Simulation summary

* Hf2AgCu in P4mm, (110) surface, 7.0 Å film: GAM vacuum work function 4.1 eV
* ScHfAg(110) surface in Pnma, no. 62, 8.5 Å thick film: HISS vacuum work function 3.4 eV